DFT results

reaction Ir(MeCp)(chd)* → Ir(chd)* + (MeCp)* on Ir(211) precovered with 7.7 O per nm², 1.82 nm² cell, chd: 1,3-cyclohexadiene by RPBE//rev-vdW-DF2 -> transition-state energy referenced to the vapor-phase reactant 1.06 eV